Computed values

| compound | space group | system | theory | remark | result |
|---|---|---|---|---|---|
| ZrTi₄NbN₆ (zirconium titanium niobium nitride) | P2/m | neutral vacant nitrogen site (site 2 of 4), 24-atom supercell, elemental reference states | PET-OMat-S (machine-learned potential) | - | defect formation enthalpy ΔHf 2.42 eV |
| Cu2CdSiSe4 | Pmn21 | Nb substituting for Cd, 1 in 4 | HISS | doubtful | computed maximum gap around the Fermi energy 0.961 eV |
| AlGa₃BAs₅ | Cm | - | DFT (PBEsol) | - | lowest optical phonon frequency at Γ (imaginary shown as negative) 67.18 cm⁻¹ |
| TaNb₂Ge₆ (tantalum niobium germanide) | C222 | bismuth substitutional on germanium (next to 5 Ge, 2 Nb and 3 Ta), Bi doping level: 16.7% | r2SCAN+SOC | - | D(E) averaged from about 0.4 eV below to about 0.4 eV above EF 0.359 states/eV per atom |
| Co₂PtPdSi₂ (cobalt platinum palladium silicide) | P-4m2 | - | r2SCAN meta-GGA | - | mean atomic volume 13.6 Å³ per atom |
| La₃AlO₆ (lanthanum aluminum oxide) | Cmc2₁ | hydrogen substitutional on oxygen (site 3 of 4), 1 out of 24 | DFT (PBEsol) | - | total spin magnetic moment of the cell 1 Bohr magnetons; maximum spin magnetic moment on a single atom 0.044 Bohr magnetons |
| Ti₄ZnGe₇ (titanium zinc germanide) | I-4m2 | neutral germanium on the titanium site (10-fold site), 48-atom supercell, elemental reference states | HSE06 hybrid DFT | doubtful: it includes the strain energy of another functional's geometry | defect formation enthalpy ΔHf 4.12 eV |
| Rb2PdO2 | Immm | N substituting for O, 1 in 14 | r2SCAN meta-GGA | - | substitution energy 3.54 eV |
| ScTaS₄ (scandium tantalum sulfide) | P2/m | isolated sheet, 1 monolayer | vdW-DF | - | E_form -1.51 eV per atom |
| AgSbSe₃(100) surface | C2/m | film thickness 13.6 Å | DFT (PBEsol) | - | computed E_gap 0.00 eV |
| RbHg2InTe4 | I222 | (010) surface, 13.2 Å film | r2SCAN+D3(BJ)+SOC | - | surface formation energy 0.21 J/m² |
| KMg₂Cd₂As₃ (potassium magnesium cadmium arsenide) | R-3m | (11-20) surface plane, film thickness 4.4 Å | DFT-LDA | doubtful: it includes the strain energy of another functional's geometry | surface formation energy 0.56 J/m² |
| Rb₃NiO₂ (rubidium nickel oxide) | - | (100)-cut slab, ≈9 Å thick, Rb → Na substitution at the outermost Rb sites | r2SCAN meta-GGA | - | total magnetic moment per atom 0.17 μB/atom |
| TaSSe | - | Br substituting for S in a sheet, 1 in 12 | r2SCAN meta-GGA | - | length of lattice vector a 3.410 angstrom; geometric thickness (center to center of the outermost atoms) 3.510 angstrom; average nearest-neighbor distance at the 3-coordinate dopant site 2.759 angstrom; relative variation of the area per atom 0.271 % |
| Cd2ZnSe3 | P3m1 | (11-20) surface, 10.5 Å film | r2SCAN+rVV10 | - | CBM depth below vacuum 4.16 eV |
| NbMo5Ir2 | P-4m2 | neutral Mo vacancy (site 2 of 2), 32-atom cell, from the pure elements | DFT (PBEsol) | - | defect formation enthalpy ΔHf 1.90 eV |